First-principles data

CdInAsS in No. 160 was studied in AMSET without the carriers' screening of phonons (r²SCAN's bands fitted to HSE06's, with spin-orbit coupling), where its mobility of holes at 600 K by AMSET equals 50 cm²/(V s), its peak power factor with holes at 600 K by AMSET equals 10.3 μW/(cm K²), its Seebeck coefficient with 10¹⁹ holes per cm³ at 600 K by AMSET equals 296 μV/K, its peak figure of merit with holes at 600 K for an assumed lattice equals 0.33, its mobility of holes at 600 K by AMSET along the second-best axis equals 73 cm²/(V s) and its rate at which polar phonons scatter holes in the pure crystal at 600 K equals 80.2 per ps. TbAgTe2 in P-421m was studied in r²SCANh (remark: 4f levels left out), where its calculated least direct gap equals 1.61 eV and its calculated band gap with spin-orbit coupling equals 1.51 eV. CeNi(BO3)2 in No. 148 was studied in Boltzmann equation in the hybrid HSE06, where its share of the lattice thermal conductivity that is tunnelling between modes at 300 K by the Boltzmann equation in HSE06 equals 6.22 % and its mean width of the phonons, as a share of their frequency, in HSE06 at 300 K equals 2.3 %. HfCoGe in No. 62 was studied in r²SCAN+DMFT at 600 K with a fixed double counting (remark: with mostly assumed scattering), where its paramagnet's electronic thermal conductivity at 600 K by DMFT equals 11.3 W/(m K). Within r²SCAN+rVV10, the In7AlAs8 (110) surface in No. 216 is found to have a surface energy of 0.72 J/m2. Within r²SCAN+rVV10, TlSe-type InTe (remark: only rough, in a semimetal) is found to have a ratio of the second-greatest to the greatest of the three principal plasma energies of 1. Within r²SCAN+rVV10, wurtzite-stannite Ag2HgSnSe4 is found to have a formation energy of -0.26 eV/atom. Within r²SCAN+U, Ti2V2O7 in No. 2 is found to have a calculated band gap of 1.14 eV. When Ir (Fm-3m) is measured, the bulk modulus is 355 GPa (fcc, 300 K). fcc Ir was studied in r²SCAN, where its bulk modulus equals 379 GPa. The (111) surface of LaZnGe2 in P21/m was studied in r²SCAN, where its work function equals 3.87 eV. ScTe2 in No. 71 was studied in r²SCAN+U+rVV10, where its shear modulus equals 29 GPa and its Young's modulus equals 74 GPa. Within Boltzmann equation in PET-MAD, on a structure that the potential relaxed and DFT didn't, Sc2GeTe4 in C2/m (temperature: 300) is found to have a mean width of the phonons, as a share of their frequency, at 300 K by the Boltzmann equation in a learned potential of 27.07 %. Within an optimally tuned hybrid (PBE-based), Ga3SiCN3 in No. 6 is found to have a tuned share of exact exchange at short range of 25.1 % and a spread of the Wannier function that it's tuned on of 2.24 Å². Within r²SCAN+rVV10, Mg2ZnTe3 in No. 44 (temperature: 300) is found to have a lattice thermal conductivity along c at 300 K by the Boltzmann equation in r2SCAN of 10.19 W/(m K). Ca4SiP4 in No. 218 was studied in HSE, where its calculated band gap equals 1.91 eV. Within r²SCAN+rVV10, NdYI3 in No. 12 (remark: 4f moments left out) is found to have a net magnetic moment of 0.00 μB/atom. Within r²SCAN, Zr4ZnGa3 in No. 25 is found to have a volume of 19.2 Å³/atom. The (101) surface of Ti4TaOs in C2/m was studied in r²SCAN, where its surface energy equals 2.39 J/m2. When Si (Fd-3m) is measured, the surface energy is 1.24 J/m² (single crystal, solid-vapour). Within r²SCAN, the 2H-Si (11-20) surface is found to have a surface energy of 1.45 J/m2. Fe2Ga3Si in No. 227 was studied in r²SCAN, where its largest atomic moment equals 1.46 μB, its magnetisation equals 0.00 T, its size of the spin polarisation at Fermi level equals 0.00 % and its lead of parallel spins over the best other order equals -47 meV per magnetic atom. Within r²SCAN, the Cu2MgSnTe4 (001) surface in No. 121 is found to have a surface energy of 0.28 J/m2. Ba2CrO4 in No. 14 was studied in r²SCAN+U, where its shear modulus equals 29 GPa and its Young's modulus equals 77 GPa. Within HSE, KHoO2 in No. 166 (remark: 4f levels left out) is found to have a calculated band gap of 5.58 eV. Li2BaPb3 in No. 191 was studied in r²SCAN, with independent particles, where its film's extinction coefficient k at 248 nm equals 2.29 and its film's refractive index n at 248 nm equals 1.23.